crystal, system, theory, remark, result
gas-phase reaction Ge(NEtMe)2 → Ge(NHMe)(NEtMe) + C2H4, -, r2SCAN-D4//PBE0-D3(BJ), not checked against measurements, enthalpy of activation at 298 K (one step) 267.0 kJ/mol
vapor-phase ligand metathesis of IrF6 with Al(CH3)2Cl giving IrClF5 and Al(CH3)2F, -, PBE0-D3(BJ)//ωB97X-D3(BJ), not checked against measurements; the saddle lies below the separated products; strong spin-orbit coupling is left out, "ΔH_act at 298 K (quartet PES, separated reactants as zero) -62.3 kJ/mol"
gas-phase reaction SbBr3 + HF → SbFBr2 + HBr, -, ωB97M(2)//PBE0-D3(BJ), not checked against measurements; the barrier from the reactants' complex may be much higher, one-step activation enthalpy at 298 K relative to the separated reactants 64.4 kJ/mol
gas-phase reaction Si(NEtMe)(OMe)3 → Si(NHMe)(OMe)3 + C2H4, -, r2SCAN-D4//PBE0-D3(BJ), not checked against measurements, enthalpy of activation at 298 K (one step) 277.0 kJ/mol
gas-phase reaction BMe2(OiPr) → BMe2(OH) + propene, -, PBE0-D3(BJ), not checked against measurements, "enthalpy of activation at 298 K (one step) 248.3 kJ/mol; S_TS − S_reactants at 298 K and 1 bar, single step 16 J/(mol K)"
gas-phase silyl group transfer between SiHCl3 and Si2H6 producing SiH3SiCl3 and SiH4, -, ωB97M-V//ωB97X-D3(BJ), not checked against measurements, H(TS) − H(separated reactants) at 298 K on the singlet (S = 0) surface 258.3 kJ/mol
the gas-phase reaction Co(tmeda)Cl2 → Co(CH3N(CH2)CH2CH2N(CH3)CH3)Cl + HCl, tmeda: tetramethylethylenediamine, r2SCAN-D4//ωB97M-V, "the same calculation in ωB97M-V missed its lab check on main-group barriers; the saddle lies below the separated products; a bond opens before this saddle, over an unknown barrier", activation enthalpy at 298 K (one step) 210.9 kJ/mol
vapor-phase ligand metathesis of WOCl4 with SiH(CH3)3 giving WH(O)Cl3 and SiCl(CH3)3, -, ωB97M-V//ωB97X-D3(BJ), not checked against measurements, H(TS) − H(separated reactants) at 298 K on the singlet (S = 0) surface 45.6 kJ/mol
the gas-phase oxidative addition Co(CO)2(NO) + CH3OH → CoH(CH3O)(CO)2(NO), -, ωB97M-V//ωB97X-D3(BJ), this method missed its lab check on activation energies; spin-contaminated, H(TS) − H(separated reactants) at 298 K on the singlet (S = 0) surface 135.1 kJ/mol
gas-phase reaction MoF6 + SiH4 → MoHF5 + SiH3F, -, CCSD(T)//PBE0-D3(BJ), not checked against measurements, one-step activation enthalpy at 298 K relative to the separated reactants 93.3 kJ/mol
gas-phase reaction Zr(NMe2)4 + H2O → Zr(NMe2)3(OH) + HNMe2, -, r2SCAN-D4//PBE0-D3(BJ), not checked against measurements; the reactants first form a complex; the barrier from the reactants' complex may be much higher, one-step activation enthalpy at 298 K relative to the separated reactants -34.9 kJ/mol
gas-phase oxidative addition CoCp(CO) + CH3CH2I → Co(C2H5)CpI(CO), -, ωB97M-V//ωB97X-D3(BJ), this method missed its lab check on activation energies; spin-contaminated; backside and radical paths weren't searched, H(TS) − H(separated reactants) at 298 K on the singlet (S = 0) surface 86.4 kJ/mol
gas-phase ligand exchange between Hf(N(CH3)2)4 and SiH4 yielding Hf(N(CH3)2)3(SiH3) and HN(CH3)2, -, PBE0-D3(BJ)//ωB97X-D3(BJ), not checked against measurements, H(TS) − H(separated reactants) at 298 K on the singlet (S = 0) surface 87.4 kJ/mol
the gas-phase silylation CrO2Cl2 + Si2H6 → CrO2(SiH3)Cl + SiH3Cl, -, ωB97M-V//ωB97X-D3(BJ), not checked against measurements, H(TS) − H(separated reactants) at 298 K on the singlet (S = 0) surface 137.1 kJ/mol
gas-phase reaction Nb(NMe2)5 + H2O → Nb(NMe2)4(OH) + HNMe2, -, PBE0-D3(BJ), not checked against measurements; the reactants first form a complex; the barrier from the reactants' complex may be much higher, "one-step activation enthalpy at 298 K relative to the separated reactants -8.5 kJ/mol; activation entropy at 298 K and 1 bar for a single step, relative to separated reactants -163 J/(mol K)"
gas-phase reaction Cd(OMe)2 → CdH(OMe) + HCHO, -, ωB97M(2)//PBE0-D3(BJ), not checked against measurements, enthalpy of activation at 298 K (one step) 148.9 kJ/mol
reaction of MoO2Cl2 with HCOOH to form MoO2(HCOO)Cl and HCl in the gas phase, -, CCSD(T)//ωB97X-D3(BJ), "the same calculation in ωB97M-V missed its lab check on activation energies; its basis overbinds saddles with such heavy atoms, so the barrier is probably too low", H(TS) − H(separated reactants) at 298 K on the singlet (S = 0) surface 22.8 kJ/mol
gas-phase reaction Ru(C2H5)Cp(CO)2 + Si(OH)(OSiH3)3 → RuCp(OH)(CO)2 + Si(OSiH3)3(CH2CH3), second reactant: a molecular model of a lone silanol; surface modeled: silica, r2SCAN-D4//ωB97X-D3(BJ), not checked against measurements, H(TS) − H(separated reactants) at 298 K on the singlet (S = 0) surface 228.9 kJ/mol
gas-phase reaction HfCp2Cl2 + SiH3OSiOSiH3 → Hf(SiCl(OSiH3)2)Cp2Cl, "second reactant: a molecular model of a twofold Si, which is a silylene; surface modeled: silica", ωB97M-V//ωB97X-D3(BJ), not checked against measurements, H(TS) − H(separated reactants) at 298 K on the singlet (S = 0) surface -19.6 kJ/mol
gas-phase reaction CH3CH2OH + cyclo[CH2SiH2CH2SiH2] → CH3CH2OSiH2CH2SiH2CH3, second reactant: a molecular model of a carbosilane ring of two Si; surface modeled: a low-k organosilicate, ωB97M-V//ωB97X-D3(BJ), not checked against measurements, H(TS) − H(separated reactants) at 298 K on the singlet (S = 0) surface 105.4 kJ/mol
gas-phase reaction Cu(acac)2 + HF → CuF(acac) + Hacac, acac: acetylacetonato, ωB97M(2)//PBE0-D3(BJ), not checked against measurements; the saddle lies below the separated products; the barrier from the reactants' complex may be much higher, one-step activation enthalpy at 298 K relative to the separated reactants 19.6 kJ/mol
gas-phase reaction InH2(OMe) → InH + MeOH, -, ωB97M(2)//PBE0-D3(BJ), not checked against measurements, enthalpy of activation at 298 K (one step) 184.6 kJ/mol
gas-phase silyl group transfer between BBr3 and Si2H6 producing BBr2SiH3 and SiH3Br, -, r2SCAN-D4//ωB97X-D3(BJ), not checked against measurements, H(TS) − H(separated reactants) at 298 K on the singlet (S = 0) surface 134.5 kJ/mol
the gas-phase reaction Al(CH3O)Cl2 → AlHCl2 + HCHO, -, ωB97M(2)//PBE0-D3(BJ), the same calculation in ωB97M-V missed its lab check on main-group barriers; the saddle lies below the separated products, activation enthalpy at 298 K (one step) 182.2 kJ/mol
gas-phase reaction Al(CH3)2F → Al(CH2)F + CH4, -, rev-vdW-DF2//PBE0-D3(BJ), the same calculation in ωB97M-V missed its lab check on main-group barriers, activation enthalpy at 298 K (one step) 305.0 kJ/mol
the gas-phase reaction SiH2(NEt2)2 → SiH(NEt2) + HNEt2, -, PBE0-D3(BJ), not checked against measurements, "enthalpy of activation at 298 K (one step) 266.8 kJ/mol; S_TS − S_reactants at 298 K and 1 bar, single step -8 J/(mol K)"
the gas-phase reaction Si(NEt2)4 → Si(NHEt)(NEt2)3 + C2H4, -, ωB97M(2)//PBE0-D3(BJ), not checked against measurements, enthalpy of activation at 298 K (one step) 288.4 kJ/mol
the gas-phase reaction Zn(dmap)2 + H2O → Zn(OH)(dmap) + Hdmap, dmap: 1-dimethylamino-2-propoxo, ωB97M-V//PBE0-D3(BJ), not checked against measurements; the saddle lies below the separated products; the reactants first form a complex; the barrier from the reactants' complex may be much higher, "one-step activation enthalpy at 298 K relative to the separated reactants -29.3 kJ/mol; Gibbs free energy of activation at 298 K and 1 bar (one step, relative to separated reactants) 18 kJ/mol; Gibbs free energy of activation at 500 K and 1 bar (one step, relative to separated reactants) 51 kJ/mol; Gibbs free energy of activation at 700 K and 1 bar (one step, relative to separated reactants) 83 kJ/mol"
the gas-phase reaction MoCl5 + cyclo[OSiH2OSiH2] → Mo(OSiH2OSiH2Cl)Cl4, second reactant: a molecular model of a siloxane ring of two Si; surface modeled: silica, r2SCAN-D4//ωB97X-D3(BJ), not checked against measurements, enthalpy barrier at 298 K with respect to the free reactants on the doublet potential energy surface -39.3 kJ/mol
gas-phase addition of H2O to Ta((CH3)3CN)(N(CH3)2)3 to give Ta((CH3)3CNH)(N(CH3)2)3(OH) (with H2O as the second reactant), -, PBE0-D3(BJ)//ωB97X-D3(BJ), not checked against measurements, H(TS) − H(separated reactants) at 298 K on the singlet (S = 0) surface 7.9 kJ/mol
the gas-phase reaction BiH2(NCO) → BiH + HNCO, -, ωB97M-V//PBE0-D3(BJ), not checked against measurements; the products need a change of spin, enthalpy of activation at 298 K (one step) 156.5 kJ/mol; one-step Gibbs energy of the transition state relative to the reactants at 298 K and 1 bar 157 kJ/mol; one-step Gibbs energy of the transition state relative to the reactants at 500 K and 1 bar 156 kJ/mol; one-step Gibbs energy of the transition state relative to the reactants at 700 K and 1 bar 156 kJ/mol
reaction of TaF5 with CH3OH to form Ta(CH3O)F4 and HF in the gas phase, -, PBE0-D3(BJ)//ωB97X-D3(BJ), the same calculation in ωB97M-V missed its lab check on activation energies; the saddle lies below the separated products, H(TS) − H(separated reactants) at 298 K on the singlet (S = 0) surface -9.9 kJ/mol